DFT results

Co3PdSb8 (cobalt palladium antimonide) (space group P2/m) by DFT-r2SCAN => mean Bader charge (Co) -0.24 e, mean Bader charge (Pd) -0.53 e, mean Bader charge (Sb) 0.16 e
Sr-Sc-Ir-Sn compound Sr2ScIr4Sn3 (space group P-4m2) by DFT-r2SCAN => mean Bader charge (Sr) 1.41 e, mean Bader charge (Sc) 1.55 e, mean Bader charge (Ir) -1.38 e, mean Bader charge (Sn) 0.38 e
Cr4CP2 (space group P-62m) by DFT-r2SCAN => mean Bader charge (Cr) 1.01 e, mean Bader charge (C) -1.59 e, mean Bader charge (P) -1.23 e
Sc2W3Si4 (scandium tungsten silicide) (space group Pnma) by DFT-r2SCAN => mean Bader charge (Sc) 1.52 e, mean Bader charge (W) 0.08 e, mean Bader charge (Si) -0.82 e
La-Zn compound La3Zn2 (space group P4/mmm) by DFT-r2SCAN => mean Bader charge (La) 0.77 e, mean Bader charge (Zn) -1.15 e
C7H12N12O4S (space group P-1) by r2SCAN+rVV10 => mean Bader charge (C) 0.63 e, mean Bader charge (H) 0.35 e, mean Bader charge (O) -0.92 e, mean Bader charge (N) -0.51 e, mean Bader charge (S) 1.26 e
Na3AsS3 (space group P2_13) by DFT-r2SCAN => mean Bader charge (Na) 0.86 e, mean Bader charge (As) 0.77 e, mean Bader charge (S) -1.12 e
Mg-Zr-Co compound MgZr3Co4 (space group R-3m) by DFT-r2SCAN => mean Bader charge (Mg) 1.55 e, mean Bader charge (Zr) 1.37 e, mean Bader charge (Co) -1.41 e
Y-Cu-Ga compound YCu6Ga4 (space group P-6m2) by DFT-r2SCAN => mean Bader charge (Y) 1.69 e, mean Bader charge (Cu) -0.24 e, mean Bader charge (Ga) -0.07 e
La2HgO2S2 (space group P4_2/nmc) by DFT-r2SCAN => mean Bader charge (La) 2.07 e, mean Bader charge (Hg) 0.49 e, mean Bader charge (O) -1.33 e, mean Bader charge (S) -0.98 e
Ba2GeS5 (space group Cm) by r2SCAN+rVV10 => mean Bader charge (Ba) 1.52 e, mean Bader charge (Ge) 1.32 e, mean Bader charge (S) -0.87 e
Co3Ga2Al (space group P4/mmm) by DFT-r2SCAN => mean Bader charge (Co) -0.86 e, mean Bader charge (Ga) 0.29 e, mean Bader charge (Al) 2.01 e
C18H16O5 (space group P-1) by r2SCAN+rVV10 => mean Bader charge (C) 0.27 e, mean Bader charge (H) 0.07 e, mean Bader charge (O) -1.17 e
Mg-Rh-In compound MgRhIn3 (space group Cmcm) by DFT-r2SCAN => mean Bader charge (Mg) 1.50 e, mean Bader charge (Rh) -1.35 e, mean Bader charge (In) -0.05 e
C17H11MnN5S2 (space group C2/c) by r2SCAN+rVV10 => mean Bader charge (Mn) 1.52 e, mean Bader charge (C) 0.24 e, mean Bader charge (N) -1.42 e, mean Bader charge (H) 0.10 e, mean Bader charge (S) 0.22 e
PdCuSi (space group P4/nmm) by DFT-r2SCAN => mean Bader charge (Pd) -0.37 e, mean Bader charge (Cu) 0.00 e, mean Bader charge (Si) 0.37 e
Na4Se3S (space group P3m1) by DFT-r2SCAN => mean Bader charge (Na) 0.86 e, mean Bader charge (Se) -0.82 e, mean Bader charge (S) -0.96 e
Ca-Au-In compound Ca3Au2In4 (space group C2/m) by DFT-r2SCAN => mean Bader charge (Ca) 1.40 e, mean Bader charge (Au) -1.31 e, mean Bader charge (In) -0.40 e
TiNbGe (titanium niobium germanide) (space group P4/nmm) by DFT-r2SCAN => mean Bader charge (Ti) 0.81 e, mean Bader charge (Nb) 0.81 e, mean Bader charge (Ge) -1.63 e
Ba-Pt-In compound Ba6PtIn2 (space group P2_1/c) by DFT-r2SCAN => mean Bader charge (Ba) 1.00 e, mean Bader charge (Pt) -1.69 e, mean Bader charge (In) -2.03 e
Na4LiNp3N8 (sodium lithium neptunium nitride) (space group R-3m) by DFT-r2SCAN => mean Bader charge (Na) 0.85 e, mean Bader charge (Li) 0.90 e, mean Bader charge (Np) 2.31 e, mean Bader charge (N) -1.40 e
MgCoGe (magnesium cobalt germanide) (space group P4/nmm) by DFT-r2SCAN => mean Bader charge (Mg) 1.59 e, mean Bader charge (Co) -0.46 e, mean Bader charge (Ge) -1.13 e
Rh2SnTe (space group P21/c) by DFT-r2SCAN => mean Bader charge (Rh) -0.43 e, mean Bader charge (Sn) 0.67 e, mean Bader charge (Te) 0.19 e
La6Ge2AsTe3 (space group C2/m) by r2SCAN+rVV10 => mean Bader charge (La) 1.58 e, mean Bader charge (Ge) -1.89 e, mean Bader charge (As) -1.75 e, mean Bader charge (Te) -1.32 e